Computed values

Y₃GaN [R-3m] by LDA -> electronic DOS in a window of about ±0.4 eV centered on the Fermi energy 0.367 states/eV per atom
RbK₂TeH [P4/mmm], Se-for-Te substitution (SeTe), 1 in 8 by HSE06 -> substitutional energy 0.05 eV